P4/ncc Sr3SiO5(101) on P63mc CdSe(10-10); r²SCAN+rVV10; work of separation (WoS) 0.879 J/m²; minimum atom–atom distance between film and substrate 2.12 Å; dipole-induced potential shift at the interface -1.77 eV
Fm-3m MgO(100) on I-42d ZnGeP2(110); r²SCAN+rVV10; work of separation (WoS) 0.323 J/m²; minimum atom–atom distance between film and substrate 2.90 Å; dipole-induced potential shift at the interface -0.423 eV
cubic AgCl (100)/trigonal SrMg2Sb2 (0001); r²SCAN+rVV10; work of separation (WoS) 1.05 J/m²; minimum atom–atom distance between film and substrate 2.44 Å; dipole-induced potential shift at the interface 1.01 eV
V (110)/Al-terminated Ti2AlN (0001) (211 MAX structure) interface; r²SCAN+rVV10; interfacial cleavage energy 3.98 J/m²; Wad (capped at 2γ_metal) 3.98 J/m²; contact angle 68.9 degrees; film–substrate separation 2.18 Å
orthorhombic MoO3 (100)/hexagonal CaP (10-10); r²SCAN+rVV10; work of separation (WoS) 1.93 J/m²; minimum atom–atom distance between film and substrate 1.65 Å; dipole-induced potential shift at the interface 3.44 eV
cubic PbSe (110)/rhombohedral TlBiS2 (10-14); r²SCAN+rVV10; work of separation (WoS) 0.499 J/m²; minimum atom–atom distance between film and substrate 2.88 Å; dipole-induced potential shift at the interface 0.224 eV
P21/c La2SiO5(100) on Pbcn BiVO4(010); r²SCAN+rVV10; work of separation (WoS) 0.961 J/m²; minimum atom–atom distance between film and substrate 2.22 Å; dipole-induced potential shift at the interface -1.74 eV
monoclinic TaSb2 (001)/cubic Fe3Al (110); r²SCAN+rVV10; work of separation (WoS) 3.54 J/m²; minimum atom–atom distance between film and substrate 2.40 Å; work function difference (film minus the substrate) -1.03 eV